interstitial hydrogen at the (113)[1-10] Σ11 symmetric tilt grain boundary of fluorite CoSi2 (solute at its minimum-energy site, area per solute 0.94 nm²) was studied in r²SCAN, where its shortest H-Co distance from the solute equals 1.52 Å, its shortest H-Si distance from the solute equals 1.78 Å, its Bader partial charge of the H impurity atom equals -0.40 e and its Voronoi atomic volume of segregated H equals 11.7 Å³.